Calculated properties

The (0 0 1) surface of MgIn2 intermetallic (space group C2/c) (6.9 Å film) was studied in vdW-DF3-opt2, where its theoretical energy band gap equals 0.00 eV.
aluminum indium gallium telluride (AlInGaTe3) (space group C2/m) was studied in AM05, where its theoretical energy band gap equals 0.00 eV.
The (0 0 1) surface of hafnium nickel phosphide (HfNi4P2) (space group P4_2/mnm) (3.5 Å film) was studied in PBEsol+DMFT, where its theoretical energy band gap equals 0.00 eV.
IrRhCo2 (space group I-4m2) was studied in HSEsol, where its theoretical energy band gap equals 0.00 eV.
The (10-10) surface of PtAgBi2 intermetallic (space group P-3m1) (11.5 Å film) was studied in PBEsol, where its theoretical energy band gap equals 0.00 eV.
Within HISS, the (10-10) surface of calcium zinc germanide (CaZnGe) (space group P-62m) (6.0 Å film) is found to have a theoretical energy band gap of 0.00 eV.
Within N12-SX, a film, in (110) orientation, of potassium lithium tin telluride (K2Li2SnTe4) (about 9 Å thick (on the ordered crystal's own axes)) is found to have a theoretical energy band gap of 2.22 eV.
The (001) surface of LiCaSb (space group Pnma) (16.4 Å film) was studied in HSE12, where its theoretical energy band gap equals 1.34 eV.
potassium tin bromide (KSnBr3) (space group Cmcm) was studied in LDA, where its theoretical energy band gap equals 1.97 eV.
GaCdZnNO2 (space group P2_1) was studied in HSE06, where its theoretical energy band gap equals 1.91 eV.
Within HISS+SOC, the (100) surface of SrMg2PtGa (space group I4mm) (8.7 Å film) is found to have a theoretical energy band gap of 0.00 eV.
Within r2SCAN, NiAg2Cu3Ir (space group Cm) is found to have a theoretical energy band gap of 0.00 eV.
indium gallium aluminum antimonide (InGa4AlSb6) (space group Cm) was studied in MS0, where its theoretical energy band gap equals 0.35 eV.
The (0 0 1) surface of VMo2 intermetallic (space group C2/m) (8.7 Å film) was studied in HSE06, where its theoretical energy band gap equals 0.00 eV.
The (1 1 0) surface of Zr3Mn2Au intermetallic (space group P4/mmm) (6.7 Å film) was studied in PBEsol, where its theoretical energy band gap equals 0.00 eV.
In experiments on CaRuO3 (Pnma), the band gap is 0 eV (a metal, no gap). Within HSEsol, calcium ruthenium oxide (CaRuO3) (space group P6_322) is found to have a theoretical energy band gap of 0.00 eV.